First-principles data

We ran r²SCAN+SOC on tetragonal Cl5Cs2Tl (space group I4mm, No. 107) and found that its hole mass (harmonic mean over directions) is 2.418 m_e.